Calculated properties

crystal & symmetry & case & theory & remark & result & expt. \\
\hline
MgIn2Se4 & P-42m & neutral In vacancy, 28-atom cell, from the pure elements & LDA & doubtful: it includes the strain energy of another functional's geometry & defect formation energy 3.66 eV & - \\
CrB-type tantalum monoboride(100) surface & - & 6.5 Å film & BEEF-vdW & - & computed band gap 0.00 eV & bulk TaB (Cmcm): band gap 0 eV (a metal, no gap) \\
Co₄PtAl₅(110) surface & P4/mmm & 5.9 Å film & PBEsol & - & surface energy 2.30 J/m² & - \\
Ti₄SnC₂Se(112̄0) surface & P6̄m2 & 4.8 Å film & HSE06 & doubtful: it includes the strain energy of another functional's geometry & surface energy 2.04 J/m² & - \\
Ga₂TeS & P3̄m1 & 2D slab, 2 layers & LDA & - & computed smallest direct gap 0.623 eV & - \\
Cu₂HfS₃(100) surface & P2₁/m & 12.1 Å film & r²SCAN+D3(BJ)-ATM & - & surface energy 0.46 J/m² & - \\
Li₄Si₂SeS₅ & Cm & - & PBEsol & - & hole mass (harmonic mean over directions) 1.470 m_e; shear modulus (Hill average) 15.85 GPa; Young's modulus (Hill average) 41.66 GPa; highest zone-centre vibration of the computed cell 580.7 cm⁻¹; energy of mixing from Li2SiS3 and Li2SiSe3 in the Cmc21 structure 1.089 meV/atom; Poisson's ratio (Hill average) 0.314 & - \\
FeGe2 & P42/mnm & neutral C interstitial, 24-atom cell & LDA & doubtful: the moment doesn't fit the electron count, so bands are partly filled on this k-mesh & computed gap between filled and empty levels 0.000 eV & - \\
Fr₂CoF₆ & Fm3̄m & substitutional Cs impurity at the Fr site, 12.5% Cs & PBEsol & - & density of states within about 0.4 eV of the Fermi level 0.483 states/eV per atom; spin polarisation near the Fermi level -91.05 %; net spin moment of the cell 4 μB; largest spin moment on one atom 0.770 μB & - \\
WB2 & R-3m & neutral B vacancy, 36-atom cell, B-rich & r²SCAN+rVV10 & - & defect formation energy 3.81 eV & - \\
La₂Hf₃O₉ & I23 & substitutional In impurity at the Hf site, 1 in 6 & GW (G0W0@r²SCAN) & doubtful & computed widest gap near the Fermi level 2.043 eV & - \\
NbMnCoGa & - & (110)-oriented slab, about 10 Å thick & PBEsol & - & net moment 0.36 μB per atom & - \\
Ag₂NiGaF₈ & Cmmm & substitutional Cd impurity at the Ag site, 1 in 4 & LDA & - & density of states within about 0.4 eV of the Fermi level 0.480 states/eV per atom; spin polarisation near the Fermi level -27.35 %; net spin moment of the cell 3.823 μB; largest spin moment on one atom 1.697 μB & - \\
YTaN₂ & P6₃/mmc & - & SCAN+rVV10 & - & density of states within about 0.4 eV of the Fermi level 0.037 states/eV per atom & - \\
K₂MgZrSe₃S & Pm & - & PBEsol & doubtful & hole mass (harmonic mean over directions) 0.491 m_e & - \\
In6Ga2Bi & C2/m & (010) surface, 9.4 Å film & LDA & - & work function 4.19 eV & - \\
Cu₂SnSSe₂ & Cmc2₁ & - & optPBE-vdW & doubtful: it includes the strain energy of another functional's geometry & energy of formation -0.30 eV per atom & - \\
AlIn4P2Sb3 & Cm & - & HSE12s & - & computed band gap 0.53 eV & - \\
SnGe₃S₂Se₂ & R3m & neutral Sn antisite on the Ge site (site 3 of 3), 32-atom cell, from the pure elements & r2SCAN & doubtful: it relaxed to a cell whose proportions differ from the given one's by over 8% & defect formation energy -0.37 eV & - \\
BaLaGe₂ & Cmcm & - & HSE06 & - & volume 30.2 Å³ per atom & - \\
PdNi3 & R-3m & (11-20) surface, 6.4 Å film & r2SCAN & - & net moment 0.68 μB per atom & - \\
Ga7AlSe6S2 & P3m1 & Bi substituting for S (next to 3 Ga), 1 in 6 & r²SCAN+D3(BJ) & - & substitution energy 2.65 eV & - \\
TaVSi₂P₂ & P4mm & - & HSE06 & - & volume 13.9 Å³ per atom & - \\
Ir2Cu3Al3 & P3m1 & neutral Al vacancy (6-fold site), 32-atom cell & r2SCAN & - & density of states within about 0.4 eV of the Fermi level 0.339 states/eV per atom & - \\
SrTe₃(100) surface & P4̄2₁m & 7.8 Å film & HISS & - & computed band gap 2.01 eV & - \\
La₂AuP₂O(110) surface & C2/m & 4.0 Å film & r2SCAN & - & electron affinity 2.59 eV & - \\
Li₃Tl₂Br₅ & C2/m & neutral Br vacancy (site 3 of 3), 30-atom cell & DD-r²SCANH & - & computed widest gap near the Fermi level 2.751 eV; computed gap between filled and empty levels 1.583 eV; net spin moment of the cell 1 μB; largest spin moment on one atom 0.101 μB & - \\
HfRhGe & P-62m & (10-10) surface, 17.0 Å film & HSE06 & doubtful: it includes the strain energy of another functional's geometry & surface energy 2.45 J/m² & - \\
PdAl₂ & Pnma & - & LDA & - & density of states within about 0.4 eV of the Fermi level 0.249 states/eV per atom & - \\
Pt₂B & P6₃/mmc & - & HSE06 & - & density of states within about 0.4 eV of the Fermi level 0.391 states/eV per atom & - \\
ZrPt₂Ag & I4/mmm & substitutional Ir impurity at the Pt site, 1 in 16 & r²SCAN+SOC & - & density of states within about 0.4 eV of the Fermi level 0.364 states/eV per atom & - \\
YScSb₂(100) surface & Pmmn & 8.4 Å film & LDA & doubtful: it includes the strain energy of another functional's geometry & surface energy 1.25 J/m² & - \\